{"compound": "monoclinic Ba6RhIr", "space_group": "C2/m", "method": "r2SCAN+rVV10", "elastic constant (C44) [GPa]": 5.9, "elastic constant (C55) [GPa]": 13.9, "elastic constant (C66) [GPa]": 6.3, "elastic constant (C15) [GPa]": -3.0, "elastic constant (C25) [GPa]": 0.1, "elastic constant (C35) [GPa]": -0.6}
{"compound": "Ba2MgRh", "space_group": "R3m", "method": "r2SCAN+rVV10", "log moment slope with log volume": -1.83, "hydrostatic bulk modulus [GPa]": 14.2}
{"compound": "rhombohedral Sr2Au15Sn2", "space_group": "R-3m", "method": "r2SCAN meta-GGA", "states at the Fermi level per eV per atom of its element (Sr 4d)": 0.32, "states at the Fermi level per eV per atom of its element (Au 5d)": 0.087, "states at the Fermi level per eV per atom of its element (Sn 5s)": 0.037, "states at the Fermi level per eV per atom of its element (Sn 5p)": 0.56}
{"compound": "orthorhombic Ag3TiF8", "space_group": "C222", "method": "r2SCAN meta-GGA", "mean Bader charge (Ag) [e]": 0.99, "mean Bader charge (Ti) [e]": 2.53, "mean Bader charge (F) [e]": -0.69}